HSE06 on r2SCAN geometries gives CdTe [F-43m] (in shear on (001) along [110], other stresses relaxed) (remark: on a coarse k-mesh that may miss the band edges) an Eg at σ_max(r2SCAN) of 1.02 eV.
r2SCAN predicts that cleavage through a sheet of interstitial Ni in the (10-10) plane of AlN [P63mc] (wurtzite structure, 1.62 Ni per nm² or 1 per 4 primitive cells of the plane, neutral cell, cut between atomic planes 1.79 Å apart, with Al and N outermost on both sides) (remark: on a k-mesh that may miss the band edges) has a computed band-gap energy at an unrelaxed cleavage opening of 0.25 Å of 2.24 eV, a computed band-gap energy at an unrelaxed cleavage opening of 0.45 Å of 2.08 eV, a computed band-gap energy at an unrelaxed cleavage opening of 0.65 Å of 1.94 eV, a computed band-gap energy at an unrelaxed cleavage opening of 0.9 Å of 1.80 eV, a computed band-gap energy at an unrelaxed cleavage opening of 1.4 Å of 1.57 eV and a computed band-gap energy at an unrelaxed cleavage opening of 2.2 Å of 1.10 eV.
r2SCAN predicts that cleavage along a (10-10) plane decorated with Cu interstitials in GaN [P63mc] (wurtzite structure, 1.51 Cu per nm² or 1 per 4 primitive cells of the plane, neutral cell, cut between atomic planes 1.84 Å apart, with Ga and N outermost on both sides) (remark: on a k-mesh that may miss the band edges) has a computed band-gap energy at an unrelaxed cleavage opening of 0.25 Å of 0.00 eV, a computed band-gap energy at an unrelaxed cleavage opening of 0.45 Å of 0.00 eV, a computed band-gap energy at an unrelaxed cleavage opening of 0.65 Å of 0.00 eV, a computed band-gap energy at an unrelaxed cleavage opening of 0.9 Å of 0.00 eV, a computed band-gap energy at an unrelaxed cleavage opening of 1.4 Å of 0.00 eV and a computed band-gap energy at an unrelaxed cleavage opening of 2.2 Å of 0.00 eV.